First-principles data

[DFT-r2SCAN] (001) SrMg2Pt surface (space group Cmcm, orthorhombic), film thickness 4.1 Å: surface energy = 0.77 J/m²